{"formula": "tetragonal Al2AsInN4", "sg": "P-42m, No. 111", "xc": "GGA-PBEsol", "theoretical density [g/cc]": 4.897, "average nearest-neighbor distance [Å]": 1.972, "a [Å]": 4.616, "c [Å]": 4.771, "average of the 4 shortest interatomic distances from the As site [Å]": 2.128}
{"formula": "hexagonal Co6TaW", "sg": "P-6m2, No. 187", "case": "+0.75% equibiaxial strain in (11-20)", "xc": "GGA-PBEsol", "cell volume per atom [Å3/atom]": 11}
{"formula": "orthorhombic GaSbSeTe2", "sg": "Imm2, No. 44", "case": "uniaxially strained by +1% along [001]", "xc": "GGA-PBEsol", "cell volume per atom [Å3/atom]": 27}
{"formula": "Hf2AlC3", "sg": "P-3m1", "xc": "revPBE", "remark": "doubtful: it includes the strain energy of another functional's geometry", "enthalpy of formation [eV per atom]": -0.4}
{"formula": "trigonal HgSSeZn", "sg": "P3m1, No. 156", "xc": "CHGNet 0.3.0+D3(BJ) (machine-learned potential)", "frequency of the lowest Γ-point optical mode (negative values denote imaginary frequencies) [cm⁻¹]": 32.05}
{"formula": "Cu3FeSi4", "sg": "R3", "case": "at 5 GPa", "xc": "GGA-PBE", "cell volume per atom [Å3/atom]": 12}
{"formula": "PtS", "sg": "P42/mmc", "case": "+2% biaxial strain in the (001) plane", "xc": "GGA-PBEsol", "remark": "doubtful", "calculated band gap [eV]": 0.5, "lab value": "unstrained PtS (P42/mmc): optical gap = 0.8 eV (300 K, direct)"}
{"formula": "CuZn5O6", "sg": "Cm", "xc": "MACE-MPA-0 (machine-learned potential)", "K0 [GPa]": 127}
{"formula": "famatinite-type AlAs4Ga3", "xc": "rev-vdW-DF2", "cell volume per atom [Å3/atom]": 24}
{"formula": "monoclinic Bi2O4RbTl", "sg": "C2, No. 5", "case": "uniaxially strained by -1% along [100]", "xc": "GGA-PBE", "remark": "doubtful: the k-points may have missed a band edge, or a crossing of bands", "effective mass of electrons [m_0]": 0.68}
{"formula": "MoSeTe", "sg": "P63mc", "case": "-1% biaxial strain in the (0001) plane", "xc": "PBE+D3(BJ)", "frequency of the lowest Γ-point optical mode (negative values denote imaginary frequencies) [cm⁻¹]": 31.97, "relative permittivity εr (electronic contribution, averaged over directions)": 16.62, "long-wavelength refractive index n∞ averaged over polarisation directions": 4.077}
{"formula": "tetragonal AgInS2", "sg": "I4/mcm, No. 140", "xc": "r²SCAN", "enthalpy of formation [eV per atom]": -0.4}
{"formula": "cubic CsO6S2", "sg": "Fd-3m, No. 227", "xc": "GGA-PBE", "density of states N(E) averaged over approximately EF ± 0.4 eV [states/eV per atom]": 0.063}
{"formula": "Ta3S4", "sg": "C2/m", "case": "-1% uniaxial strain along [100]", "xc": "GGA-PBE", "first-shell Ta bond distance (max.) [Å]": 2.840, "average strain perpendicular to the loading direction [%]": 0.292}
{"formula": "cubic AlLaO3", "sg": "Pm-3m, No. 221", "case": "uniaxially strained by +1.5% along [110]", "xc": "PBE+D4", "remark": "doubtful", "reciprocal of the direction-averaged inverse hole effective mass [m_0]": 0.916}
{"formula": "orthorhombic O8Ti3Zr", "sg": "C222, No. 21", "case": "uniaxially strained by +1.5% along [010], zero transverse strain", "xc": "PBEsol+U", "effective mass of electrons [m_0]": 0.76}